Calculated properties

formula; functional; La-Si distance to the leaving ligand in the reactant [Å]; total Wiberg-Mayer bond order to the leaving ligand; relaxed force constant of the bond that breaks [N/m]; Bader charge on the leaving ligand in the reactant [e]; electronic dissociation energy to unrelaxed fragments [kJ/mol]
gas-phase reaction La(SiMe3)Cl2 → LaCl2 + SiMe3; PBE0-D3(BJ); 2.868; 0.82; 108; -0.50; 250